DFT results

adsorbate-free Al(111), N atom (bonded to 2 C and Hf; one of 2 alike) of intact adsorbed HfCp(NMe2)3, surface coverage 0.91 nm⁻² / RPBE ΔSCF on r2SCAN+rVV10 geometries (remark: not checked against measurements; the hole is probably overscreened in this small cell; a charge-transfer final state, so the main line may lie higher) / core-level N 1s binding-energy shift (relative to N bonded to 2 C and Hf in gaseous HfCp(NMe2)3, a mean over 3 such atoms, after adding the adsorbate-free surface's work function) 0.48 eV
Si(111) slab with every first-layer Si singly terminated by Cl, surface Cl atom (bonded to Al of the adsorbate; 3.0 Å above the adsorbate-free surface's top heavy atom) beside reacted AlMe2(OiPr) (split into C4H10AlClO (with Cl from the slab, with no bond to the surface) and CH3 (on Si)), surface coverage 0.87 nm⁻² / r2SCAN on r2SCAN+rVV10 geometries (remark: other products may be lower) / Bader atomic charge q(Cl) in the electronic ground state -0.82 e / final-state Bader charge of Cl, including the core-hole charge 0.01 e
trigonal V₂N [P3̄1m], boron hopping between interstitial positions, fastest diffusion direction, in the (001) plane, p(B₂H₆) = p(H₂) = 1 bar, assuming a dilute solution and no compound formation / PBEsol + harmonic transition-state theory on rescaled r2SCAN geometries and vibrations (remark: not checked against measurements; the lowest interstitial has a host atom off its site, which may take a high barrier to reach; in the undisturbed crystal it would dissolve less, bind to vacancies more strongly and perhaps move faster; one saddle of the network is mostly a move of host atoms, with an assumed prefactor) / log10 permeability in atoms/(m·s) at 100 °C -11.9
Ta impurity in the Σ17 (410)/[001] symmetrical tilt grain boundary of fcc Cu, substituted for Cu where the boundary is most open, one solute atom per 0.79 nm² of grain boundary / r2SCAN meta-GGA (remark: this method missed its lab check) / E_seg relative to a substitutional site in bulk Cu (negative if bound) -1.09 eV
clean 4H-SiC (112̄0), Cl atom (bonded to Si, and to Si of the surface) of intact adsorbed SiMe3Cl, surface coverage 0.93 nm⁻² / r2SCAN on r2SCAN+rVV10 geometries (remark: at best metastable, as a reacted form is lower) / Bader atomic charge q(Cl) in the electronic ground state -0.78 e / final-state Bader charge of Cl, including the core-hole charge -0.08 e / gain in QTAIM electron population of the adsorbate due to the core hole (exaggerates the charge transfer) 0.17
transition state of the gas-phase oxidative addition Ir(acac)(cod) + SiH2Cl2 → IrH(SiHCl2)(acac)(cod), singlet path; acac: acetylacetonate, cod: 1,5-cyclooctadiene / ωB97X-D3(BJ) / magnitude of the imaginary vibrational frequency 85 cm-1 / overall charge on the first reactant's atoms by Hirshfeld (stockholder) partitioning 0.05 e
HF₂⁻-induced rupture of the Ge–Ge bond in the model germanium cluster GeH₂(OH)-GeH₃ in water with NH₄⁺ present, 1 M pre-complexed etchant, +3 explicit H2O, direct reaction, no adduct formed / PBE0-D3(BJ)/SMD//B3LYP-D4 (remark: this method missed its lab check; ωB97M-V's barriers for Ge and SiGe are far above those from measured etch rates) / Gibbs free energy barrier at 25 °C (largest rise from the reactants or any preceding minimum) 130.9 kJ mol⁻¹ / log10 k (Eyring, per bond, k in s⁻¹, 25 °C, 1 M preassociated etchant) -10.1
α-cristobalite SiO₂(101) surface with a single-silanol density of 4.9 nm⁻², reaction O-V(NMe2)3* → O-VH(NMe2)2* + MeN=CH2 (β-hydride elimination; following O-H* + V(NMe2)4 → O-V(NMe2)3* + HNMe2; the grafted V is bonded to one O of the surface), 1.63 nm² slab cell / r2SCAN+rVV10 (remark: the initial surface has a lower form; the reference surface isn't in its lowest form) / ΔZPE of reaction (to separated products) -0.19 eV
wurtzite Zn₀.₆₇Mg₀.₃₃O with aluminum substituted on 8.33% of cation sites and a compensating cation-vacancy concentration of 4.17% of cation sites, zero stress, single Zn₂₆Mg₁₆Al₄O₄₈ SQS, homogeneous polarization switching via the nonpolar h-BN-like phase / r2SCAN+rVV10 / spontaneous polarization Ps (half the switched charge along c) 75.1 μC/cm² / mean distance moved by the anions relative to the cations 1.076 Å / effective charge per anion over the polarisation reversal path -2.00 e
adsorbate-free Ta(110), Xe atom (no bond to the surface) of reacted XeF2 (split into Xe (with no bond to the surface) and 2 × F (on Ta)), surface coverage 0.81 nm⁻² / r2SCAN ΔSCF on r2SCAN+rVV10 geometries (remark: its lab check passed, but had no case like this; other products may be lower) / Xe 3d5/2 core-level binding energy (CLBE, Fermi-level reference, aligned to one measured peak) 670.35 eV
the aqueous cleavage of the Al-O bond of Al(OH)2(H2O)-OAl(OH)2(H2O) (a cluster model of Al2O3) by H2PO4⁻, 3 further explicit waters, etchant at 1 mol/L, a path on which the metal first binds the new group / LC-ωPBE-D3(BJ)/SMD//B3LYP-D4 (remark: this method missed its lab check; includes the metal's uptake of water; the metal may hold too few waters; forms with a further bridge, which can be much lower, were left out) / free energy of the pre-reaction complex with respect to the isolated reactants at 25 °C -28.5 kJ mol⁻¹ / ΔG_TS1 referenced to the separate reactants (Al–O bond making and H transfer, T = 25 °C) -9.6 kJ mol⁻¹ / intermediate free energy referenced to the free reactants (bond not yet broken, entering group other than water bonded to the metal, 25 °C) -56.3 kJ mol⁻¹ / ΔG(isolated reactants → transition state 2) for cleavage of the Al–O bond at 25 °C -24.2 kJ mol⁻¹ / Gibbs free energy of the product complex relative to the separated reactants at 25 °C -45.1 kJ mol⁻¹
SiH₂Cl₂(ads) → SiH₂Cl(ads) + Cl(ads) on TaSi₂(101̄2) (Si termination, Br precoverage 7.9 nm⁻²), simulation cell of 1.53 nm² in the surface plane / harmonic transition-state theory on rev-vdW-DF2 (remark: this method missed its lab check on clean surfaces' barriers; the layer has a lower arrangement that the search missed; the surface itself rearranges; the layer rearranges into a higher form than its reference, and a lower one may exist; may include a further rebuilding of the surface; only an estimate, as no saddle converged) / log10(reaction probability per collision from the gas) at 300 °C, site blocking by the layer ignored -22.4